Q: What does HSE give for NbRb3Se2Te2 (space group Fmm2, no. 42)?
A: The electron effective mass is 0.95 electron masses.

Task: estimate the GGA-PBEsol result for B2Se3 (space group P3121).
Answer: calculated smallest direct gap 1.563 eV

Q: What does r²SCAN give for Lu2S3 (space group Pnma, no. 62) (under uniaxial strain of -1% in the [001] direction)?
A: The hole mass (harmonic mean over directions) is 0.545 m_e, the energy relative to the unstrained cell is 0.619 meV/atom and the uniaxial stress, positive in tension is -0.689 GPa.

Q: What does GGA-PBEsol give for AgBC4PN3 (space group R3m, no. 160) (under uniaxial strain of -2.4% in the [11-20] direction) (remark: doubtful)?
A: The electron effective mass is 3.51 electron masses.